According to rigid-ion Morse (force field), SnZrMg4O8 (F-43m, No. 216) has a lowest Γ-point phonon frequency excluding acoustic modes (imaginary reported as negative) of 139.2 cm⁻¹.
At the GGA-PBEsol level, cubic perovskite strontium titanate (+1% [110] uniaxial strain) shows a lowest Γ-point phonon frequency excluding acoustic modes (imaginary reported as negative) of -110.7 cm⁻¹.
At the PET-OMat-S+D3(BJ) (machine-learned potential) level, 1T-hafnium disulfide (-1% [11-20] uniaxial strain) shows a lowest Γ-point phonon frequency excluding acoustic modes (imaginary reported as negative) of 139.7 cm⁻¹.
According to MACE-MPA-0 (machine-learned potential), Y4ScInN6 (P-6m2, No. 187) has a lowest Γ-point phonon frequency excluding acoustic modes (imaginary reported as negative) of 86.61 cm⁻¹.
According to GGA-PBE, TaZnLaSrO6 (F-43m, No. 216) has a lowest Γ-point phonon frequency excluding acoustic modes (imaginary reported as negative) of -226.9 cm⁻¹.
At the PET-MAD-S 1.6 (machine-learned potential) level, MoNbCN (R3m, No. 160) shows a lowest Γ-point phonon frequency excluding acoustic modes (imaginary reported as negative) of 165.6 cm⁻¹.
According to MACE-MPA-0 (machine-learned potential), CoNi3SiV3 (Pm, No. 6) has a lowest Γ-point phonon frequency excluding acoustic modes (imaginary reported as negative) of 91.17 cm⁻¹.
At the rev-vdW-DF2 level, CdCl2-type cobalt chloride (R-3m, No. 166) (biaxial ε∥ = -0.75%, (0001) plane) shows a lowest Γ-point phonon frequency excluding acoustic modes (imaginary reported as negative) of 159.6 cm⁻¹.
According to Stillinger-Weber (force field), HgZnSeTe (R3m) (-3% uniaxial strain along [0001], other dimensions held) has a lowest Γ-point phonon frequency excluding acoustic modes (imaginary reported as negative) of 56.77 cm⁻¹.
At the PET-OMat-S (machine-learned potential) level, ZnIn2F4 (I4/mmm, No. 139) shows a lowest Γ-point phonon frequency excluding acoustic modes (imaginary reported as negative) of -63.20 cm⁻¹.
At the MACE-MPA-0 (machine-learned potential) level, InAl3Sb2As2 (Amm2) shows a lowest Γ-point phonon frequency excluding acoustic modes (imaginary reported as negative) of 44.91 cm⁻¹.
At the PET-OMAD-S (machine-learned potential) level, GeSc2Se2Te2 (Imm2, No. 44) shows a lowest Γ-point phonon frequency excluding acoustic modes (imaginary reported as negative) of -82.10 cm⁻¹.
At the GGA-PBE level, sodium nitrate (R32, No. 155) shows a lowest Γ-point phonon frequency excluding acoustic modes (imaginary reported as negative) of 45.25 cm⁻¹, an ε∞ (isotropic average) of 2.200, a direction-averaged n(0) of 1.483 and a signed birefringence (nε − nω) of -0.218. As measured, NaNO3 (nitratine, R-3c) has a refractive index of 1.5 (at 589 nm, mean refractive index). As measured, NaNO3 (nitratite, R-3c) has a size of the birefringence of 0.251 (at 589 nm, uniaxial negative).
At the PET-OMat-S (machine-learned potential) level, AlGaInSb3 (Imm2, No. 44) (biaxial ε∥ = -1%, (100) plane) shows a lowest Γ-point phonon frequency excluding acoustic modes (imaginary reported as negative) of 43.11 cm⁻¹.
At the r2SCAN+D3(BJ)-ATM level, SiSSe (P3m1, No. 156) (under +2.25% shear between [1-100] and [0001]) shows a lowest Γ-point phonon frequency excluding acoustic modes (imaginary reported as negative) of 181.3 cm⁻¹, an ε∞ (isotropic average) of 7.154 and a direction-averaged n(0) of 2.675.
At the GGA-PBE level, cadmium telluride (+1.6% [001] uniaxial strain) shows a lowest Γ-point phonon frequency excluding acoustic modes (imaginary reported as negative) of 129.9 cm⁻¹.
At the SevenNet-0 (machine-learned potential) level, WVO5 (Pmc21, No. 26) shows a lowest Γ-point phonon frequency excluding acoustic modes (imaginary reported as negative) of -207.8 cm⁻¹.
According to GGA-PBEsol, alpha-lithium aluminate (R-3m, No. 166) (+1% [0001] uniaxial strain) has a lowest Γ-point phonon frequency excluding acoustic modes (imaginary reported as negative) of 244.7 cm⁻¹.
According to MACE-MPA-0 (machine-learned potential), Fe4Co3Mn (Cmmm) has a lowest Γ-point phonon frequency excluding acoustic modes (imaginary reported as negative) of 143.6 cm⁻¹.
According to PET-OMat-S (machine-learned potential), Mn3Ge (Pm-3m, No. 221) has a lowest Γ-point phonon frequency excluding acoustic modes (imaginary reported as negative) of 200.4 cm⁻¹.
At the GGA-PBEsol level, Al2GaSb3 (Imm2, No. 44) (+2.25% [010] uniaxial strain) shows a lowest Γ-point phonon frequency excluding acoustic modes (imaginary reported as negative) of 58.54 cm⁻¹.
According to PET-MAD-S 1.6 (machine-learned potential), alpha-germanium telluride (+1.5% [11-20] uniaxial strain) has a lowest Γ-point phonon frequency excluding acoustic modes (imaginary reported as negative) of 101.1 cm⁻¹.
According to MACE-MPA-0 (machine-learned potential), Cd5SnO6 (P31m, No. 157) has a lowest Γ-point phonon frequency excluding acoustic modes (imaginary reported as negative) of 52.61 cm⁻¹.
At the PET-MAD-S 1.6 (machine-learned potential) level, Al2AsSb (P-4m2, No. 115) (-2% [110] uniaxial strain) shows a lowest Γ-point phonon frequency excluding acoustic modes (imaginary reported as negative) of 81.27 cm⁻¹.
According to DFT-LDA, SnAl (P-6m2, No. 187) (-4.5% [0001] uniaxial strain) has a lowest Γ-point phonon frequency excluding acoustic modes (imaginary reported as negative) of 125.2 cm⁻¹.
At the CHGNet 0.3.0 (machine-learned potential) level, Al2FeLaO6 (I-42m, No. 121) (remark: not the ground state) shows a lowest Γ-point phonon frequency excluding acoustic modes (imaginary reported as negative) of -163.7 cm⁻¹.
At the PET-OMat-S+D3(BJ) (machine-learned potential) level, half-Heusler zirconium nickel tin (F-43m, No. 216) shows a lowest Γ-point phonon frequency excluding acoustic modes (imaginary reported as negative) of 202.7 cm⁻¹.
At the vdW-DF-C09 level, a 2D slab of phosphorus (+1.6% equibiaxial in-plane strain) shows a lowest Γ-point phonon frequency excluding acoustic modes (imaginary reported as negative) of 124.9 cm⁻¹.
At the SevenNet-0+D3(BJ) (machine-learned potential) level, In5Ga3Se5S3 (Pm) shows a lowest Γ-point phonon frequency excluding acoustic modes (imaginary reported as negative) of 16.71 cm⁻¹.
According to GGA-PBEsol, GaInAs2 (P3m1, No. 156) has a lowest Γ-point phonon frequency excluding acoustic modes (imaginary reported as negative) of 43.25 cm⁻¹.
According to MACE-MPA-0 (machine-learned potential), Al2Ga2SiO8 (C2/m) has a lowest Γ-point phonon frequency excluding acoustic modes (imaginary reported as negative) of 110.8 cm⁻¹.
At the GGA-PBE level, rhombohedral BaTiO3 (R3m) (+3% biaxial strain in the (0001) plane, other dimensions held) shows a lowest Γ-point phonon frequency excluding acoustic modes (imaginary reported as negative) of 124.0 cm⁻¹, an ε∞ (isotropic average) of 5.152, a direction-averaged n(0) of 2.270 and a signed birefringence (nε − nω) of -0.208. In the lab, unstrained BaTiO3 (P4mm) shows an electronic permittivity of 5.76 (approximate, square of visible refractive index 2.4), a refractive index of 2.365 (at 546 nm) and a size of the birefringence of 0.097 (single crystal, at 450 nm).